Simulation summary

Within r²SCAN, an interstitial Ga atom in phosphosilicate glass with P/Si ratio 1/8 (defect charge 0, energetically preferred site of each cell, arithmetic mean over cells) (remark: not checked against measurements; the glass is a bond-switching model) is found to have a solution energy (against bulk Ga) of 2.18 eV and a solution energy (against a free Ga atom) of -0.66 eV.

Within r²SCAN, Ti-site Ta in N1 Ti2 in P4$_{2}$/mnm (chemical potentials bounded by the elemental phases or spontaneous vacancy formation, competing compounds not considered) (remark: not checked against measurements) is found to have a solution energy (Ti-rich, Ta from bulk Ta) of 0.70 eV and a solution energy (N-rich, Ta from bulk Ta) of -1.50 eV.

C-site Ag in C1 Ta1 in Fm$\bar{3}$m (chemical potentials bounded by the elemental phases or spontaneous vacancy formation, competing compounds not considered) was studied in optB86b-vdW on r2SCAN geometries (remark: not checked against measurements), where its solution energy (Ta-rich, Ag from bulk Ag) equals 5.20 eV and its solution energy (C-rich, Ag from bulk Ag) equals 5.80 eV.

One NH3 molecule in a-Si$_{4}$O$_{5}$N$_{2}$ (lowest-energy interstitial site of one cell, centre 2.17 Å from the nearest pristine host atom, shortest contact with the host N···Si 1.98 Å) was studied in r2SCAN on r2SCAN+rVV10 geometries (remark: not checked against measurements; a learned potential made the glass), where its solution energy (from the free gas, negative if bound) equals -0.80 eV.